Simulation summary

In_5 on β-Si3N4(10-10) (4.5 NH2 nm⁻² and 4.5 NH nm⁻²), lowest-energy isomer identified, without surface reaction / rev-vdW-DF2 (remark: the same calculation in r2SCAN+rVV10 missed its lab check; may include a change of the surface itself) / energy to detach one atom as an isolated adatom 0.76 eV
a 3-atom Mg cluster on bare AlN(10-10), lowest form found, unreacted with the surface / PBEsol (remark: the same calculation in r2SCAN+rVV10 missed its lab check; the program warned about an electronic state) / energy to detach one atom as an isolated adatom 0.07 eV
3-atom Mo cluster on the bare m-WO3(001) surface, lowest-energy isomer identified, without surface reaction / PBEsol (remark: the same calculation in r2SCAN+rVV10 missed its lab check; an atom lies within the surface; may include a change of the surface itself; includes a change of depth between the clusters; rests on an intact structure that is metastable against reacting with the surface) / energy to detach one atom as an isolated adatom 0.02 eV
Ta_6 on clean ZrN(100), lowest-energy isomer identified, without surface reaction / r2SCAN+rVV10 (remark: this method missed its lab check; a larger cell may hold a lower, longer shape; the program warned about an electronic state) / energy to detach one atom as an isolated adatom 2.56 eV